First-principles data

compound, symmetry, case, functional, remark, result
non-crystalline In-Zn oxide of metal composition In:Zn = 5:1, -, "O atom (bonded to 2 In and 1 Zn; to 3 In and 1 Zn without the defect; 2.82 Å from the defect) at interstitial H (charge -1; as H on metal; nearest metals Zn at 1.6 Å, In at 1.9 Å, In at 2.9 Å, Zn at 3.1 Å and In at 3.5 Å)", r2SCAN meta-GGA, "not checked against measurements; a learned potential made the glass; usually not the lowest form at this charge; without the cell's charged background, about 0.2 eV higher per unit of positive charge; with the core hole its sign may differ", "O 1s binding energy shift in the initial-state approximation, relative to the O mean in the pristine film -0.18 eV; O 1s binding energy shift in the initial-state approximation, relative to the same atom without the defect -0.37 eV"
gas-phase ion-pair formation e⁻ + SiH3(hmds) → SiH2(hmds)⁺ + H⁻ + e⁻, -, hmds: bis(trimethylsilyl)amido, PBE0-D3(BJ)//ωB97X-D3(BJ), not checked against measurements, minimum energy thermochemically required for the reaction at 0 K 9.14 eV
H-covered Si(001)-2×1, -, "band of the wag of BH2 bonded to two Si (mixed with the antisymmetric Si-B stretch of BH2 bonded to two Si; bend of SiH bonded to B and two Si; one mode per cell) at the reacting site after the step BH3(g) + H* → BH2* + H2(g) (at a surface Si atom), 2.4 nm² cell", rev-vdW-DF2, not checked against measurements; the product may have lower forms, out-of-plane IR intensity per cell 6.8 km/mol
"near-interfacial V_O defect containing 2 added H atoms, a-HfO₂ on a-In₂O₃", -, 1.0 Å from interface 1 on the amorphous HfO₂ side, r2SCAN meta-GGA, one site in one model; a lower structure may be missing; the passivant doesn't stay bonded at the defect; not checked against measurements, "total detachment energy of 2 H to free atoms, Fermi level at the valence band edge of amorphous In₂O₃ 8.73 eV; energy released on binding 2 free H atoms, for E_F at mid-gap of amorphous In₂O₃ 7.60 eV; binding energy of 2 H relative to free atoms (positive = bound), with the Fermi level at the conduction band minimum of amorphous In₂O₃ 6.48 eV"
Lu₂Au, "Pnma, No. 62", "relaxed using the r2SCAN functional, b the shortest axis and c the longest", HSE06 hybrid DFT, -, "ballistic-limit conductance per cross-sectional area, current crossing the (111) plane 0.222 ×10¹⁵ S/m²"
single gas-phase pair of neutral Y and Cd atoms, -, "lowest-lying state found, central collision (b = 0), energy in the centre-of-mass frame", scalar-relativistic ωB97M-V, not checked against measurements, apsis of the collision at 1000 eV 0.688 Å; apsis of the collision at 3000 eV 0.4842 Å
ZnTe, F-43m, interstitial W, HSE06 hybrid DFT, "a lower state may be missing; spin-orbit coupling matters here, and is left out; less sure for a partly filled d or f shell; this method missed its lab check", (2+/+) charge transition level above the VBM 0.87 eV; (2+/+) charge transition level below the CBM 1.45 eV; (+/0) charge transition level above the VBM 1.46 eV; (+/0) charge transition level below the CBM 0.86 eV
In–P bond cleavage in InCl₂(H₂O)-PH₂ (a cluster model of InP) by OH⁻ in aqueous solution, -, "3 additional explicit water molecules, 1 M etchant, hydrolysis", PBE0-D3(BJ)/SMD//B3LYP-D4, "this method missed its lab check; the metal has fewer neighbors than in many solids, so may react far more easily than its film; the metal may hold too few waters; ωB97M-V's barriers on metals are below measured ones", "overall free-energy barrier ΔG‡ (25 °C, largest climb from the reactants or any earlier minimum) 95.3 kJ/mol; log₁₀(k_TST/s⁻¹) per bond (25 °C, [etchant] = 1 M) -3.9"
cyclo[CH₂CH₂CH₂CH₂CH₂]* on Al/Sc-terminated Al₃Sc(111), -, -, r2SCAN+rVV10//rev-vdW-DF2, the same calculation in rev-vdW-DF2 missed its lab check on binding energies, "ΔG_ads (harmonic approximation, 200 °C, 10 Pa) 0.71 eV; ΔG_ads (harmonic approximation, 300 °C, 10 Pa) 0.95 eV; ΔG_ads (harmonic approximation, 400 °C, 10 Pa) 1.18 eV"
CaCdSn, "P6̄2m, No. 189", after r2SCAN structural relaxation, r2SCAN + spin-orbit coupling, -, ⟨v_F⟩ 4.20 ×10⁵ m/s
"NH₂ adlayer/TiSi(210) (Si-terminated, b < c < a)", -, 0.97 nm² of surface per periodic cell, optB88-vdW//rev-vdW-DF2, not checked against measurements; lies above a mixture of thinner and denser layers in rev-vdW-DF2, "mean formation energy per adsorbate at 10.3 per nm², against NH₃(g) and H₂(g) -0.35 eV"
gaseous InH(OEt)⁻, -, "singlet, anion of: ethoxohydridoindium", ωB97X-D3(BJ), -, zero-point energy 1.987 eV
w-Zn₀.₆₇Mg₀.₃₃O with 2.08% Ge and 2.08% compensating vacancies on the cation sublattice, -, "σ = 0, single SQS configuration, Zn₃₀Mg₁₆GeO₄₈", r2SCAN meta-GGA, not checked against measurements, kt² 11.7 %
the gas-phase dissociation HfF3(OH) → HfF3 + OH, -, -, B2GP-PLYP-D3(BJ)//ωB97X-D3(BJ), not checked against measurements, dissociation energy at 0 K 5.80 eV
reaction Ta(HN(CH3)2)N* → TaN* + HN(CH3)2* on N-terminated ε-TaN(10-11), -, -, harmonic transition-state theory on RPBE//rev-vdW-DF2, -, log10 k_f(200 °C) in s⁻¹ 4.3; log10 k_f(300 °C) in s⁻¹ 5.8; log10 k_f(400 °C) in s⁻¹ 6.9; log10 of the backward rate constant in site⁻¹ s⁻¹ at 300 °C and unit coverages 5.0
"freestanding Hf₀.₅Zr₀.₅O₂ membrane with (001) faces and 4 cation layers, derived from the tetragonal P42/nmc polymorph", -, "2 O replaced (2 F for each) per 26 Å² surface cell per side, layer-by-layer Hf/Zr ordering, indices of the 3.6 × 3.6 × 5.2 Å bulk cell", LDA on r2SCAN+rVV10 geometries, "not checked against measurements; the film left that phase as it relaxed, and what it became depends on the search", "excess energy normalised to surface area, averaged over both sides, taking the crystal and free HF and H₂O at 0 K as zero -1.412 J/m²; total energy referenced to the monoclinic (P21/c) bulk crystal and isolated HF and H₂O at T = 0 K -480.3 meV per cation; reaction energy ΔE_r of the pristine film with HF, releasing H₂O, per O replaced by 2 F (negative if favourable) -2.478 eV; abs. face-to-face vacuum-level offset 0.00 eV"
clean TiN (100) facet, -, "reaction [CH3O]* + Ru(EtCp)2 → EtCp* + [CH3O]Ru(EtCp) (Ru(EtCp)2 = bis(ethylcyclopentadienyl)ruthenium) at a full inhibitor layer of trimethoxy(propyl)silane (bound by Si(nPr)(OMe)3 → SiC5H13O2* + CH3O*; 1.7 per nm²), less one molecule per cell,, 1.78 nm² slab cell, gas phase at 10 Pa", transition-state theory on rev-vdW-DF2//r2SCAN+rVV10, not checked against measurements; an unconfirmed saddle; its electronic state is in doubt; with estimated vibrations, "log10 of the site-normalized net reaction rate in s⁻¹ at 150 °C, with competing channels neglected -24.7; log10 of the site-normalized net reaction rate in s⁻¹ at 250 °C, with competing channels neglected -19.4; log10 of the site-normalized net reaction rate in s⁻¹ at 350 °C, with competing channels neglected -15.8"
gaseous Al(NCO)3, -, name: tris(isocyanato)aluminium, ωB97M-V//ωB97X-D3(BJ), -, r_rms of the extra electron's orbital in the relaxed anion 2.0 Å
fluorine incorporated in place of oxygen in an amorphous InGaZnO₄ network quenched at 3 kelvin per picosecond, -, "q = +1, μ_3-fluoride, Ga–F = 1.92 Å, In–F = 2.19 and 2.40 Å", r2SCAN meta-GGA, a learned potential made the glass, largest harmonic vibrational wavenumber with only the defect atoms free to move 419 cm-1; QTAIM charge of that F atom -0.79 e
β-Ga₂O₃, -, "substitutional Cu on the Ga site (Cu_Ga), charge +1, spin 3/2, on the Ga site with 6 O at a mean 2.00 Å, about Cs symmetry, nucleus: O with 3 Ga at 1.88 to 2.10 Å and 1 Cu at 1.94 Å, 1.94 Å from the atom with the most spin", HSE06 hybrid DFT, -, a_iso(¹⁷O) -19.7 MHz; electron–nuclear dipolar coupling constant T for ¹⁷O (A∥ = A_iso + 2T) -11.8 MHz; e²qQ/h for ¹⁷O 2.91 MHz; nuclear quadrupole coupling asymmetry η 0.79; atomic spin population (Voronoi partitioning) 0.199 electrons; s-projected spin magnetization within the atom's PAW sphere 0.008 electrons
zinc-blende InP, F-43m, "Li on In's site, net spin 0 μB at charge 0 and 1 μB at charge -1", HISS, one vibration describes it poorly; such values missed their lab check, "accepting-mode phonon energy ħΩ for charge state 0, along the 0/-1 configuration coordinate 33 meV; Huang–Rhys factor in charge state -1, starting from the geometry of charge state 0 77; accepting-mode phonon energy ħΩ for charge state -1, along the 0/-1 configuration coordinate 26 meV"
overall reaction Mo(C₆H₆)₂(g) + 24 H₂O(g) → Mo(s) + 12 CO₂(g) + 30 H₂(g), -, -, CCSD(T) with measured sublimation enthalpies, -, enthalpy change of the reaction at 298 K 8.51 eV
aqueous reaction HOOCCOOH + Sn(OH)3(OIn(OH)2(H2O)) → Sn(OH)3(OC(O)(C(O)(OH))) + In(OH)3(H2O), -, "undissociated solutes at 1 mol L⁻¹ in pure water, no explicit solvent molecules", LC-ωPBE-D3(BJ)/SMD//B3LYP-D4, checked against only a few measurements, Gibbs free energy of reaction at 25 °C -2.4 kJ/mol
monoclinic HfO2, P21/c, "interstitial Ag, net spin 0 μB at charge +3 and 1 μB at charge +2", DD-r2SCAN + one-dimensional multiphonon theory with HSE06 coupling, "the host also self-traps holes; the repulsion is overstated; such values missed their lab check badly, and real capture can be far faster", "direct non-radiative multiphonon capture cross-section for holes at 300 K, defect initially in charge state +2 7.8e-20 cm²"
•Si≡SiO2 dangling-bond center close to the interface between SiO₂ and (110)-oriented Si₀.₇₅Ge₀.₂₅ biaxially strained to Si, -, "1.4 Å into the amorphous SiO2 from interface 1, total charge 0, reaction: Si• + NH3 → Si-NH2 + H", r2SCAN+rVV10, "one path at one site in one model; the released atom ends up bonded, not free; an end point may not be fully relaxed; the path dips below its end; not checked against measurements", energy change of the reaction (products minus reactants) -0.48 eV
"loss of one Cl atom from adsorbed SiCl₂N(CH₃)₂ to the surface, forming SiClN(CH₃)₂* and Cl*, on Si-terminated CoSi₂(111)", -, -, optB88-vdW//rev-vdW-DF2, the same calculation in rev-vdW-DF2 missed its lab check, "forward barrier E_a,fwd, referenced to the adsorbed reactant 0.58 eV"
"a-SiOCN (11 at.% H, Si₄₀O₄₀N₁₈C₁₀H₁₄ supercell)", -, "reaction Si-N + HF → Si-F + H-N of one molecule with one Si-N bond, at one 1.73 Å bond picked for a low transition state, with the attacked Si bonded to 2 O, 1 N and 1 C, and the leaving N to 3 Si at angles of 107° and 135° to the bond, before the molecule comes", r2SCAN+rVV10, the glass is a bond-switching model, net atomic charge on the attacked Si (Bader) 3.07 e; Bader charge on the leaving N atom -2.31 e
WZ Al₀.₆₇Sc₀.₃₃N(0001) between Ti-terminated TiB₂(0001) plates with no voltage across them, -, "8 cation planes thick, ordered alloy with zigzag chains of the rarer cation, AlB2-type TiB2 strained to fit the film, abrupt single-domain model, planes counted from the interface that the polarization points away from", r2SCAN+rVV10, not checked against measurements; the electrode is strained by up to 6.8%, mean net Bader charge on the cations of cation layer 1 2.14 e; mean net Bader charge on the cations of cation layer 2 2.22 e; mean net Bader charge on the cations of cation layer 3 2.23 e; mean net Bader charge on the cations of cation layer 4 2.23 e; mean net Bader charge on the cations of cation layer 5 2.23 e; mean net Bader charge on the cations of cation layer 6 2.23 e
ordered Mg₀.₅Zn₀.₅O, "Pmc2₁, No. 26", "substitutional Sc on the Mg site (Sc_Mg), alloy with ordered site occupancies", HSE06 hybrid DFT, -, "minimum Sc–O interatomic distance in charge state +1 1.98 Å; Δr(Sc) from the lattice site, q = +1 0.04 Å"
corundum (Al₂O₃), -, "O-H pair (Oᵢ–Hᵢ), charge +1, C1 symmetry, local vibrational mode: the 2nd highest of 4, a bend or wag of H across its bond to O", RPBE at r2SCAN's lattice, -, "harmonic vibrational frequency (80-site supercell, single k-point) 1570 cm-1"
clean Ru(0001) surface, -, "Cl atom (bonded to 3 Ru of the surface; one of 3 alike) of reacted MoOCl4 (split into ClMoO (on Ru) and 3 × Cl (on Ru)), adsorbed at a surface density of 0.99 × 10¹⁴ per cm²", r2SCAN on r2SCAN+rVV10 geometries, other products may be lower, "Bader charge on Cl in the ground state -0.45 e; Q_Bader of Cl (final state, incl. core-hole charge) -0.01 e; number of electrons gained by the adsorbate on core-hole formation from Bader analysis, which overestimates the charge transfer 0.65; range of initial-state Cl 2p3/2 core-level shifts among like atoms (max − min) 0.22 eV"
the gas-phase reaction SbH2(NMe2) → SbH2 + NMe2, -, -, a collision-limit estimate on ωB97M(2)//PBE0-D3(BJ), not checked against measurements, log₁₀ of the upper-bound high-pressure-limit rate coefficient in s⁻¹ at 200 °C -4.8; log₁₀ of the upper-bound high-pressure-limit rate coefficient in s⁻¹ at 300 °C -0.8; log₁₀ of the upper-bound high-pressure-limit rate coefficient in s⁻¹ at 400 °C 2.0